Computed values

Formula & Space group & Case & Theory & Result \\
\hline
LaBiO$_2$I$_2$ & P4mm, No. 99 & two-dimensional (2D) nanosheet, 3 layers & PBE+D3(BJ) & cleavage energy E$_{cl}$ 0.3 J/m2 \\
Bi$_4$S$_3$Te$_3$ & P$\bar{1}$, No. 2 & neutral native bismuth interstitial ($\mathrm{Bi_{i}}$), 30-atom cell, from the pure elements & SevenNet-0+D3(BJ) (machine-learned potential) & energy of formation 0.2 eV \\
Pt-Ag compound PtAg$_3$ & Pm$\bar{3}$m, No. 221 & (111) surface, 9.3 Å film & PBE & electronic density of states near the Fermi level (within about 0.2 eV) 0.275 states/eV per atom \\
BiSbTe$_3$ & R3m, No. 160 & two-dimensional (2D) nanosheet, 3 layers & PBE+D3 & CBM depth below vacuum 4.4 eV \\